1. cubic double perovskite WMgBa₂O₆, niobium atom occupying a tungsten lattice site, 1 out of 4: PET-OMAD-S (machine-learned potential) substitution energy -0.54 eV